Formula & Space group & Theory & Result \\
\hline
VAgSb (vanadium silver antimonide) & P4/nmm & r²SCAN & σ_abs/V for a small spherical nanoparticle in water at λ = 400–700 nm 13 μm²/μm³; σ_abs/V for a small spherical nanoparticle in water at λ = 700–1350 nm 5.2 μm²/μm³ \\
GaPBr & R-3m & r2SCAN+rVV10 & principal component of the electric field gradient at the gallium site -2.35 ×10²¹ V/m²; asymmetry parameter of the electric field gradient at Ga 0.00; absolute value of eQV_zz/h at the gallium nucleus 9.72 MHz; Ga NQR frequency ν_NQR (highest line) 4.86 MHz; principal component of the electric field gradient at the phosphorus site 6.98 ×10²¹ V/m²; asymmetry parameter of the electric field gradient at P 0.00 \\